Simulation summary

harmonic transition-state theory on rev-vdW-DF2 predicts that Al–I bond cleavage in surface-bound Al(CH3CH(CH2)CH3)2I, giving adsorbed Al(CH3CH(CH2)CH3)2 and adsorbed I, on Al-terminated D023 ZrAl3(110) (remark: this method missed its lab check on barriers) has a log₁₀ of the forward rate constant k_f (s⁻¹) at 200 °C of 8.4, a log₁₀ of the forward rate constant k_f (s⁻¹) at 300 °C of 9.3, a log₁₀ of the forward rate constant k_f (s⁻¹) at 400 °C of 10.0, a log10(k_rev/s⁻¹) at 300 °C, per site at unit coverages of 5.5 and a reactive sticking coefficient at 300 °C (log10) of 0.0. a mean-field microkinetic model on optB88-vdW//rev-vdW-DF2 (worse than guessing on published processes) gives thermal atomic layer deposition of TiSi2 from Ti(C6H6)2 followed by SiH3N(CH3)2 on the Si/Ti-terminated (131) surface of C54-TiSi2 (indexed with a < b < c) (doses: 10 Pa for 2 s then 100 Pa for 10 s, with 5 s purges) (remark: this model missed its lab check; the model has no sink for the precursor's carbon, so any that stays limits growth; saturation is unsure, as dense layers rebuild the surface; no growth of TiSi2, with solid SiC favoured; that may be false, as this functional puts deposition too far uphill) a net growth per cycle (GPC) of Si at 400 °C of 0.00 atoms/nm² and a net growth per cycle (GPC) of Ti at 400 °C of 0.00 atoms/nm². rev-vdW-DF2 gives SiCl3OC(CH3)(CHC(CH3)(O)) adsorbed on Ni/Si-terminated NiSi(010) (axes b < a < c) (remark: a lower, chelated state may have been missed) a shortest C–Ni bond length between adsorbate and surface of 2.17 Å, a shortest C–Si bond length between adsorbate and surface of 2.00 Å, a shortest O–Si bond length between adsorbate and surface of 1.71 Å, a longest carbon-carbon bond length in the adsorbate of 1.52 Å, a longest C-O bond length in the adsorbate of 1.58 Å and an O–Si bond length in the adsorbate of 1.68 Å. PBEsol ΔSCF on r²SCAN+rVV10 geometries gives a Y atom (bonded to 15 C, and to O of the surface) of intact adsorbed Y(EtCp)3 on α-cristobalite SiO2(101) with 4.9 Q³ silanols/nm² (coverage = 0.61/nm2) (remark: its lab check passed, but had no case like this; its calibration, in a metal, may not carry over; less sure for a transition metal in a compound) an Y 3d5/2 binding energy (referenced to the vacuum level of the adsorbate-free surface, calibrated to one measured line) of 161.86 eV. rev-vdW-DF2 predicts that a bilayer of HfSSe (S-Hf-Se from the bottom) midway between AbC AbC and AbC BcA stacking (stacking listed bottom to top, anions in uppercase) (remark: not checked against measurements) has a ΔV (top vacuum − bottom vacuum) of -45.6 mV. RPBE gives Zn diffusion along the Σ9 (221)[1-10] symmetric tilt grain boundary in fcc Rh (remark: the same calculation in r2SCAN missed its lab check) a migration barrier of the Zn_Rh–V_Rh complex in the [1-10] direction of 1.00 eV, a migration barrier of the Zn_Rh–V_Rh complex in the [11-4] direction of 1.12 eV, a migration activation energy E_m of interstitial(cy) Zn parallel to [1-10] of 0.72 eV and a migration activation energy E_m of interstitial(cy) Zn parallel to [11-4] of 1.60 eV. r2SCAN predicts that Ge on Zr's site next to Mg on Zr's site in monoclinic ZrO2 [P21/c] (charge -2, atom: Ge with 6 O at 1.83 to 2.18 Å, part of the defect) has a ground-state partial charge on germanium from Bader analysis of 2.47 e. HSE06 gives a regular O atom (as a self-trapping site) near the interface of amorphous Al2O3 on amorphous InGa3Zn2O8 (0.1 Å deep in the a-InGa3Zn2O8 layer measured from interface 1, bonded to 1 Al and 1 Ga) (remark: one site in one model) a net spin magnetic moment in charge state 0 of 0.00 Bohr magnetons.